Computed values

Crystal; Symmetry; Theory; Remark; Formation energy per atom [eV atom⁻¹]
CrGa2; P6/mmm, No. 191; DFT (LDA); doubtful: it relaxed to a cell whose proportions differ from the given one's by over 8%; 0.2